First-principles data

monoclinic La2Al2SiGeO10 (C2, #5)
functional: HSE06
volume: 11.7 A^3/atom

orthorhombic Sr2AuZn3 (Fmmm, #69), neutral missing zinc atom (v_Zn) (site 1 of 2), 36-atom simulation cell
functional: HSE06
near-Fermi-level density of states (DOS, window half-width ≈ 0.4 eV): 0.522 states/eV per atom

tetragonal Cu2ZnBr4 (P-42m, #111)
functional: BLYP+U
calculated energy gap: 2.03 eV

rhombohedral CaScS2 (R-3m, #166), neutral missing calcium atom (v_Ca), 28-atom simulation cell
functional: r2SCAN
average displacement of first-nearest-neighbor atoms away from the defect site: 0.034 Å
maximum change in position of a host atom: 0.065 Å

tetragonal HfTaN (P4/nmm, #129)
functional: MACE-MPA-0 (machine-learned potential)
remark: without LO-TO splitting
highest Γ-point phonon frequency: 528 cm^-1

trigonal PtNiCuAl3 (P3m1, #156), silver dopant on a copper site (Ag_Cu), 1 of 6 replaced
functional: PBEsol
near-Fermi-level density of states (DOS, window half-width ≈ 0.4 eV): 0.273 states/eV per atom

TiIrO4, (110) film, about 9 Å thick ({100} on the underlying tetragonal axes), with Se for the outermost O
functional: r2SCAN
near-Fermi-level density of states (DOS, window half-width ≈ 0.2 eV): 0.441 states/eV per atom

cubic KBaHgSb(110) slab (F-43m, #216), thickness t = 8.7 Å
functional: r²SCAN+rVV10
specific surface energy: 0.50 J m⁻²

HfTa2MoC4 (I-4m2)
functional: r²SCAN+rVV10+SOC
near-Fermi-level density of states (DOS, window half-width ≈ 0.4 eV): 0.356 states/eV per atom

blue gold (AuIn2), yttrium dopant on a gold site (Y_Au), 1 of 8 replaced
functional: PET-OMAD-S (machine-learned potential)
substitution energy: 1.53 eV

trigonal Hg3Zn5S6Se2 (P3m1, #156), neutral missing zinc atom (v_Zn) (site 4 of 5), pure-element reservoirs, 48-atom supercell
functional: r²SCAN+rVV10
E_f: 3.28 eV

trigonal Zn8SSe7 (P3m1, #156), neutral missing zinc atom (v_Zn) (site 1 of 8), 48-atom simulation cell
functional: r2SCAN
average displacement of first-nearest-neighbor atoms away from the defect site: -0.108 Å
maximum change in position of a host atom: 0.140 Å

Sr4CaS5 (I4/mmm), (100) surface, 6.3 Å film
functional: r2SCAN
calculated Eg^dir: 1.720 eV

AgBrCl, 2D slab
functional: r²SCAN+SOC
work function: 6.74 eV

orthorhombic GaBNP (Pmc2_1, #26), silicon dopant on a boron site (Si_B), 1 of 8 replaced
functional: PBEsol
substitution energy: 0.40 eV

rhombohedral PtNiF2(11-20) slab (R-3m, #166), thickness t = 8.4 Å
functional: HSE12
calculated energy gap: 0.00 eV

rhombohedral Pb3CdS2Se2 (R-3m, #166)
functional: SCAN+rVV10
calculated energy gap: 0.75 eV

IrSi (P21/c), (100) surface, 12.6 Å film
functional: HSE06
near-Fermi-level density of states (DOS, window half-width ≈ 0.2 eV): 0.229 states/eV per atom

orthorhombic YFe6Ga6 (Immm, #71), neutral missing gallium atom (v_Ga) (site 3 of 3), 26-atom simulation cell
functional: LDA
near-Fermi-level density of states (DOS, window half-width ≈ 0.4 eV): 0.662 states/eV per atom
spin polarization near the Fermi level: -29.28 %
total magnetization of the cell: 22.71 μ_B
highest spin magnetic moment among all atomic sites: 2.085 μ_B

Ba2Sr7, (10-11)-cut slab, ~10 Å thick ({811} of the parent cubic lattice)
functional: HISS
calculated energy gap: 0.00 eV

orthorhombic LaRhSn2(001) slab (Cmcm, #63), thickness t = 4.6 Å
functional: PBEsol
work function: 3.88 eV

TaRuAu (I4mm)
functional: r2SCAN
volume: 16.3 A^3/atom

tetragonal BaSrSO (I-4m2, #119)
functional: PBEsol
volume: 24.3 A^3/atom

rhombohedral TlAsF6(11-20) slab (R-3, #148), thickness t = 7.6 Å
functional: HSE06
E_vac − E_VBM: 9.99 eV